We ran optB88-vdW//rev-vdW-DF2 on the reaction TaBr<sub>5</sub>* → TaBr<sub>4</sub>* + Br* on Si-terminated TaSi<sub>2</sub>(10-12) precovered with 3.9 N(CH<sub>3</sub>)<sub>2</sub> per nm² (1.53 nm² cell) (remark: the same calculation in rev-vdW-DF2 missed its lab check on clean surfaces' barriers; it may split as it lands; the surface itself rearranges) and found that its activation energy (E<sub>a</sub>) relative to the adsorbed reactant state is 0.66 eV.
When the reaction Ru(chd)* → Ru(cyclo[CH2CHCHCHCHCH])* + H* on Ru(10-15) precovered with 13.3 O per nm² (1.35 nm² cell, chd: 1,3-cyclohexadiene) is calculated with rev-vdW-DF2 (remark: this method missed its lab check on clean surfaces' barriers; the layer rearranges into a higher form than its reference, and a lower one may exist; the barrier may be too high, as the path starts above the reactants' lowest state; the search may have missed a lower arrangement of the layer; the barrier may be too low, as DFT didn't follow the whole path), the activation energy (E<sub>a</sub>) relative to the adsorbed reactant state is 0.82 eV and the reverse activation barrier from the separately adsorbed products is 0.11 eV.
We ran rev-vdW-DF2 on SiH<sub>3</sub>CH<sub>3</sub>* → SiH<sub>2</sub>CH<sub>3</sub>* + H* on Si-terminated PtSi(011) (b < a < c) with 6.3 Cl nm⁻² preadsorbed (1.58 nm² cell) (remark: this method missed its lab check on clean surfaces' barriers; the surface itself rearranges) and found that its activation energy (E<sub>a</sub>) relative to the adsorbed reactant state is 0.53 eV, its reverse activation barrier from the separately adsorbed products is 0.60 eV and its E<sub>TS</sub> − E(gas-phase reactant) is 0.32 eV.
We ran rev-vdW-DF2 on SiIOH(a) → OH(a) + SiI(a) at the Si-terminated Mo<sub>5</sub>Si<sub>3</sub>(110) surface (remark: this method missed its lab check; the barrier may be too low, as DFT didn't follow the whole path) and found that its activation energy (E<sub>a</sub>) relative to the adsorbed reactant state is 0.82 eV.
We ran rev-vdW-DF2 on the reaction TiBr* → Ti* + Br* on Si/Ti-terminated C54-TiSi2(131) (axes a < b < c) (remark: this method missed its lab check) and found that its activation energy (E<sub>a</sub>) relative to the adsorbed reactant state is 0.75 eV.
We ran optB88-vdW//rev-vdW-DF2 on *SiFCH₃ → *SiCH₃ + *F on the Co/Si-terminated CoSi₂(110) facet (remark: the same calculation in rev-vdW-DF2 missed its lab check) and found that its activation energy (E<sub>a</sub>) relative to the adsorbed reactant state is 0.65 eV.
We ran rev-vdW-DF2 on the reaction CHCN* → CHC* + N* on Al/Cu-terminated θ-CuAl2(101) (remark: this method missed its lab check; the surface itself rearranges) and found that its activation energy (E<sub>a</sub>) relative to the adsorbed reactant state is 1.18 eV.
When the reaction Ni(EtCp)2* → Ni(cyclo[C(CHCH3)CHCHCHCH])(EtCp)* + H* on Ni/Si-terminated NiSi(010) (axes b < a < c) is calculated with r2SCAN+rVV10//rev-vdW-DF2 (remark: the same calculation in rev-vdW-DF2 missed its lab check), the activation energy (E<sub>a</sub>) relative to the adsorbed reactant state is 0.80 eV and the E<sub>TS</sub> − E(gas-phase reactant) is -1.57 eV.